Task: estimate the LDA result for rutile TiO2 with 1 Sc for Ti and 1 interstitial H in 16 formula units (lowest arrangement found, stress-free, space group P1, the ideal rutile cell's axes a ≤ b, single domain at 0 K and fixed strain) (remark: the same calculation in r2SCAN+rVV10 missed its lab check; the rutile cell can't hold a distortion that may lower it; functionals disagree on how polar it is; the cell is polar, so this may be a frozen ferroelectric's response; undoped rutile TiO2 comes out much too soft).
Answer: permittivity between fields of ±1 MV/cm (along c) 211, polarization induced by 1 MV/cm (along c, in the stiffer sense) 16.51 μC/cm², energy density stored at 1 MV/cm (along c, in the stiffer sense) 7.52 J/cm³, polarization induced by 1 MV/cm (along c, in the softer sense) 20.72 μC/cm² and energy density stored at 1 MV/cm (along c, in the softer sense) 9.49 J/cm³

Task: estimate the LDA result for TiO₂:La,F (rutile, 2 La_Ti + 2 F_O in 8 f.u.) (most stable configuration found, fully relaxed cell, P1 symmetry, parent rutile axes a ≤ b, monodomain response at 0 K and fixed strain) (remark: the same calculation in r2SCAN+rVV10 missed its lab check; the rutile cell is partly reconstructed; undoped rutile TiO2 comes out much too soft).
Answer: permittivity between fields of ±1 MV/cm (along c) 39.4, polarization induced by 1 MV/cm (along c, in the stiffer sense) 3.37 μC/cm², energy density stored at 1 MV/cm (along c, in the stiffer sense) 1.67 J/cm³, polarization induced by 1 MV/cm (along c, in the softer sense) 3.43 μC/cm² and energy density stored at 1 MV/cm (along c, in the softer sense) 1.71 J/cm³

Q: What does r²SCAN+rVV10 with PBEsol's Born charges and ε∞ give for Ruddlesden-Popper-type Sr₂TiO₄ with lead substituting for 4 of the strontium atoms in 4 formula units (lowest arrangement found, stress-free, space group P21/m, the ideal Ruddlesden-Popper cell's axes a ≤ b, single domain at 0 K and fixed strain) (remark: this method missed its lab check)?
A: The permittivity between fields of ±1 MV/cm (along a) is 54.7, the polarization induced by 1 MV/cm (along a) is 4.75 μC/cm² and the energy density stored at 1 MV/cm (along a) is 2.35 J/cm³.

Task: estimate the LDA result for perovskite-type SrTiO₃ in which barium replaces 3 of the strontium atoms in 4 formula units (lowest arrangement found, (110) film at -2% biaxial strain, space group Pmm2, pseudocubic axes a ≤ b, single domain at 0 K and fixed strain) (remark: the same calculation in r2SCAN+rVV10 missed its lab check; for one orientation of the dopants; seems to include a switch that may be irreversible; the cell is polar, so this may be a frozen ferroelectric's response; omits the quantum motion that keeps real SrTiO3 non-polar).
Answer: permittivity between fields of ±1 MV/cm (normal to the film) 333, polarization induced by 1 MV/cm (normal to the film, in the stiffer sense) 6.02 μC/cm² and energy density stored at 1 MV/cm (normal to the film, in the stiffer sense) 2.78 J/cm³

Task: estimate the PBEsol result for a (001) superlattice of rock-salt SrO and BaO (2 and 1 cation planes in turn, stress-free, space group I4/mmm, pseudocubic axes a ≤ b, single domain at 0 K and fixed strain) (remark: not checked against measurements).
Answer: permittivity between fields of ±1 MV/cm (normal to the layers) 53.8, polarization induced by 1 MV/cm (normal to the layers) 4.68 μC/cm² and energy density stored at 1 MV/cm (normal to the layers) 2.17 J/cm³

Q: What does PBEsol give for perovskite-type SrTiO₃ in which barium replaces 1 of the strontium atoms in 8 formula units (stress-free, space group R3, pseudocubic axes a ≤ b ≤ c, single domain at 0 K and fixed strain) (remark: the same calculation in r2SCAN+rVV10 missed its lab check; functionals disagree on how polar it is; seems to include a switch that may be irreversible; the cell is polar, so this may be a frozen ferroelectric's response; its symmetry isn't settled; omits the quantum motion that keeps real SrTiO3 non-polar)?
A: The permittivity between fields of ±1 MV/cm (along c) is 269, the polarization induced by 1 MV/cm (along c, in the stiffer sense) is 10.00 μC/cm², the energy density stored at 1 MV/cm (along c, in the stiffer sense) is 4.18 J/cm³, the polarization induced by 1 MV/cm (along c, in the softer sense) is 37.39 μC/cm² and the energy density stored at 1 MV/cm (along c, in the softer sense) is 3.92 J/cm³.

Q: What does PBEsol give for Al-doped rutile TiO₂ with 2 Al replacing Ti and 1 O vacancy per 16 formula units (lowest-energy configuration found, (100) film epitaxially strained to RuO₂, space group P1, ideal rutile axes, single domain at 0 K and constant strain) (remark: the same calculation in r2SCAN+rVV10 missed its lab check; the rutile cell can't hold a distortion that may lower it; the cell is polar, so this may be a frozen ferroelectric's response; undoped rutile TiO2 comes out much too soft)?
A: The permittivity between fields of ±1 MV/cm (normal to the film) is 71.6, the polarization induced by 1 MV/cm (normal to the film, in the stiffer sense) is 6.02 μC/cm² and the energy density stored at 1 MV/cm (normal to the film, in the stiffer sense) is 2.93 J/cm³.

Q: What does r²SCAN+rVV10 with PBEsol's Born charges and ε∞ give for the Sr₄Ti₃O₁₀ member of the Ruddlesden-Popper homologous series ((001) film clamped to the lattice of SrVO3, space group Cmce, the ideal Ruddlesden-Popper cell's axes a ≤ b, single domain at 0 K and fixed strain) (remark: this method missed its lab check)?
A: The permittivity between fields of ±1 MV/cm (normal to the film) is 50.0, the polarization induced by 1 MV/cm (normal to the film) is 4.33 μC/cm² and the energy density stored at 1 MV/cm (normal to the film) is 2.14 J/cm³.

Task: estimate the r²SCAN+rVV10 with PBEsol's Born charges and ε∞ result for the rutile polymorph of TiO₂ (single-domain (001) film, 50% of the misfit to RuO₂ accommodated elastically, P42/mnm structure, referred to ideal rutile axes a ≤ b, 0 K, constant-strain conditions) (remark: this method missed its lab check; undoped rutile TiO2 comes out much too soft).
Answer: permittivity between fields of ±1 MV/cm (normal to the film) 251, polarization induced by 1 MV/cm (normal to the film) 22.14 μC/cm² and energy density stored at 1 MV/cm (normal to the film) 10.10 J/cm³

Task: estimate the PBEsol result for perovskite-structured NaTaO₃ ((001) thin film, +1% in-plane biaxial strain, P21/m, pseudocubic setting with a ≤ b, single domain, clamped cell, 0 K) (remark: the same calculation in r2SCAN+rVV10 missed its lab check; the soft mode is very sensitive to the pseudopotentials).
Answer: permittivity between fields of ±1 MV/cm (normal to the film) 116, polarization induced by 1 MV/cm (normal to the film) 10.16 μC/cm² and energy density stored at 1 MV/cm (normal to the film) 4.67 J/cm³

Q: What does r²SCAN+rVV10 with PBEsol's Born charges and ε∞ give for a B1-MgO/B1-BeO (110) superlattice (2 and 2 cation planes in turn, stress-free, space group P1, pseudocubic axes a ≤ b, single domain at 0 K and fixed strain) (remark: not checked against measurements; the rock-salt cell is probably only metastable; r2SCAN+rVV10 misses the rise in permittivity seen in real (Be,Mg)O films)?
A: The permittivity between fields of ±1 MV/cm (normal to the layers) is 7.40, the polarization induced by 1 MV/cm (normal to the layers, in the stiffer sense) is 0.57 μC/cm², the energy density stored at 1 MV/cm (normal to the layers, in the stiffer sense) is 0.28 J/cm³, the polarization induced by 1 MV/cm (normal to the layers, in the softer sense) is 0.57 μC/cm² and the energy density stored at 1 MV/cm (normal to the layers, in the softer sense) is 0.29 J/cm³.

Task: estimate the LDA result for perovskite-type SrTiO₃ in which hafnium replaces 1 of the titanium atoms in 4 formula units (0% biaxially strained (001) layer, P1 symmetry, pseudocubic setting with a ≤ b, single domain, fixed cell at 0 K) (remark: the same calculation in r2SCAN+rVV10 missed its lab check; for one orientation of the dopants; seems to include a switch that may be irreversible; the cell is polar, so this may be a frozen ferroelectric's response; its symmetry isn't settled; omits the quantum motion that keeps real SrTiO3 non-polar).
Answer: permittivity between fields of ±1 MV/cm (normal to the film) 191, polarization induced by 1 MV/cm (normal to the film, in the stiffer sense) 4.86 μC/cm² and energy density stored at 1 MV/cm (normal to the film, in the stiffer sense) 2.33 J/cm³

Q: What does LDA give for Sr-doped anatase TiO₂ with 1 Sr substituting for Ti and 1 oxygen vacancy per 12 formula units (minimum-energy configuration among those examined, no residual stress, sp. gr. P1, anatase parent-cell axes (a ≤ b), monodomain at constant strain and 0 K) (remark: the same calculation in r2SCAN+rVV10 missed its lab check; the anatase cell is partly reconstructed)?
A: The permittivity between fields of ±1 MV/cm (along b) is 38.0, the polarization induced by 1 MV/cm (along b, in the stiffer sense) is 3.26 μC/cm², the energy density stored at 1 MV/cm (along b, in the stiffer sense) is 1.61 J/cm³, the polarization induced by 1 MV/cm (along b, in the softer sense) is 3.29 μC/cm² and the energy density stored at 1 MV/cm (along b, in the softer sense) is 1.64 J/cm³.

Task: estimate the r²SCAN+rVV10 with PBEsol's Born charges and ε∞ result for BaTiO₃ (perovskite, 8 f.u. cell, 1 Al in place of Ti, 1 F in place of O) (lowest-energy ordering found, stress-free Cm structure, pseudocubic setting with a ≤ b ≤ c, clamped single-domain response at 0 K) (remark: this method missed its lab check; seems to include a switch that may be irreversible; the cell is polar, so this may be a frozen ferroelectric's response).
Answer: permittivity between fields of ±1 MV/cm (along b) 171, polarization induced by 1 MV/cm (along b, in the stiffer sense) 6.94 μC/cm², energy density stored at 1 MV/cm (along b, in the stiffer sense) 2.95 J/cm³, polarization induced by 1 MV/cm (along b, in the softer sense) 23.20 μC/cm² and energy density stored at 1 MV/cm (along b, in the softer sense) 3.75 J/cm³

Q: What does LDA give for the rutile polymorph of TiO₂ (C2 structure, (100) film constrained to the MoO₂ lattice, directions refer to the ideal rutile cell, single-domain response at fixed strain and 0 K) (remark: the same calculation in r2SCAN+rVV10 missed its lab check; one mode may be slightly unstable; undoped rutile TiO2 comes out much too soft)?
A: The permittivity between fields of ±1 MV/cm (normal to the film) is 100, the polarization induced by 1 MV/cm (normal to the film) is 8.78 μC/cm² and the energy density stored at 1 MV/cm (normal to the film) is 4.59 J/cm³.

Q: What does r²SCAN+rVV10 with PBEsol's Born charges and ε∞ give for Ga-substituted perovskite SrTiO₃ (1 Ga_Ti + 1 H_i per 4 f.u.) (lowest-energy configuration found, zero stress, space group Pm, pseudocubic axes a ≤ b ≤ c, single-domain response at 0 K and constant strain) (remark: this method missed its lab check; the cell is polar, so this may be a frozen ferroelectric's response; omits the quantum motion that keeps real SrTiO3 non-polar)?
A: The permittivity between fields of ±1 MV/cm (along b) is 104, the polarization induced by 1 MV/cm (along b) is 9.15 μC/cm² and the energy density stored at 1 MV/cm (along b) is 3.48 J/cm³.

Task: estimate the LDA result for perovskite-structured SrTiO₃ ((111) film at +0.5% biaxial strain, space group Cc, pseudocubic axes a ≤ b ≤ c, single domain at 0 K and fixed strain) (remark: the same calculation in r2SCAN+rVV10 missed its lab check; functionals disagree on how polar it is; seems to include a switch that may be irreversible; the cell is polar, so this may be a frozen ferroelectric's response; omits the quantum motion that keeps real SrTiO3 non-polar).
Answer: permittivity between fields of ±1 MV/cm (normal to the film) 285, polarization induced by 1 MV/cm (normal to the film, in the stiffer sense) 17.75 μC/cm² and energy density stored at 1 MV/cm (normal to the film, in the stiffer sense) 5.94 J/cm³

Q: What does PBEsol give for N/F-substituted CaTiO₃ in the perovskite structure (1 O-site N and 1 O-site F per 8 f.u.) (lowest-energy configuration found, zero stress, space group P1, pseudocubic axes a ≤ b ≤ c, single-domain response at 0 K and constant strain) (remark: the same calculation in r2SCAN+rVV10 missed its lab check; functionals disagree on how polar it is; the cell is polar, so this may be a frozen ferroelectric's response; r2SCAN+rVV10 overestimates undoped CaTiO3's permittivity)?
A: The permittivity between fields of ±1 MV/cm (along b) is 136, the polarization induced by 1 MV/cm (along b, in the stiffer sense) is 11.40 μC/cm², the energy density stored at 1 MV/cm (along b, in the stiffer sense) is 5.05 J/cm³, the polarization induced by 1 MV/cm (along b, in the softer sense) is 12.53 μC/cm² and the energy density stored at 1 MV/cm (along b, in the softer sense) is 5.54 J/cm³.

Task: estimate the r²SCAN+rVV10 with PBEsol's Born charges and ε∞ result for rutile TiO2 with 1 Te for Ti in 16 formula units (stress-free, space group Fmm2, the ideal rutile cell's axes a ≤ b, single domain at 0 K and fixed strain) (remark: this method missed its lab check; functionals disagree on how polar it is; the cell is polar, so this may be a frozen ferroelectric's response; its symmetry isn't settled; undoped rutile TiO2 comes out much too soft).
Answer: permittivity between fields of ±1 MV/cm (along c) 325, polarization induced by 1 MV/cm (along c) 28.68 μC/cm² and energy density stored at 1 MV/cm (along c) 10.20 J/cm³

Q: What does r²SCAN+rVV10 with PBEsol's Born charges and ε∞ give for perovskite-structured SrZrO₃ (single-domain (111) film, -2% epitaxial strain, P21/c phase, pseudocubic setting a ≤ b ≤ c, T = 0 K, fixed strain) (remark: not checked against measurements)?
A: The permittivity between fields of ±1 MV/cm (normal to the film) is 33.5, the polarization induced by 1 MV/cm (normal to the film) is 2.87 μC/cm² and the energy density stored at 1 MV/cm (normal to the film) is 1.44 J/cm³.

Task: estimate the r²SCAN+rVV10 with PBEsol's Born charges and ε∞ result for perovskite-structured CaHfO₃ (0% biaxial strain in the (001) film plane, Pnma symmetry, pseudocubic axes a ≤ b, one domain, cell shape and volume fixed, 0 K) (remark: not checked against measurements; functionals give different space groups).
Answer: permittivity between fields of ±1 MV/cm (normal to the film) 23.4, polarization induced by 1 MV/cm (normal to the film) 1.98 μC/cm² and energy density stored at 1 MV/cm (normal to the film) 0.98 J/cm³

Task: estimate the r²SCAN+rVV10 with PBEsol's Born charges and ε∞ result for rutile-phase TiO₂ doped substitutionally with 1 Ga in place of Ti and interstitially with 1 H per 16 formula units (most stable configuration found, fully relaxed cell, P1 symmetry, parent rutile axes a ≤ b, monodomain response at 0 K and fixed strain) (remark: this method missed its lab check; the rutile cell can't hold a distortion that may lower it; the cell is polar, so this may be a frozen ferroelectric's response; undoped rutile TiO2 comes out much too soft).
Answer: permittivity between fields of ±1 MV/cm (along c) 221, polarization induced by 1 MV/cm (along c, in the stiffer sense) 19.32 μC/cm², energy density stored at 1 MV/cm (along c, in the stiffer sense) 8.65 J/cm³, polarization induced by 1 MV/cm (along c, in the softer sense) 19.71 μC/cm² and energy density stored at 1 MV/cm (along c, in the softer sense) 8.93 J/cm³

Task: estimate the PBEsol result for rutile TiO2 with 1 Zr for Ti in 8 formula units ((110) film at +2% biaxial strain, space group Cm, the ideal rutile cell's axes a ≤ b, single domain at 0 K and fixed strain) (remark: the same calculation in r2SCAN+rVV10 missed its lab check; functionals disagree on how polar it is; for one orientation of the dopants; the cell is polar, so this may be a frozen ferroelectric's response; undoped rutile TiO2 comes out much too soft).
Answer: permittivity between fields of ±1 MV/cm (normal to the film) 96.2, polarization induced by 1 MV/cm (normal to the film) 8.43 μC/cm² and energy density stored at 1 MV/cm (normal to the film) 4.14 J/cm³

Task: estimate the r²SCAN+rVV10 with PBEsol's Born charges and ε∞ result for rutile-structured TiO₂ with Ti-site Zr substitution (1 in 16 f.u.) (stress-free, space group Fmmm, the ideal rutile cell's axes a ≤ b, single domain at 0 K and fixed strain) (remark: this method missed its lab check; functionals disagree on whether it's polar; its symmetry isn't settled; undoped rutile TiO2 comes out much too soft).
Answer: permittivity between fields of ±1 MV/cm (along b) 237, polarization induced by 1 MV/cm (along b) 20.91 μC/cm² and energy density stored at 1 MV/cm (along b) 7.48 J/cm³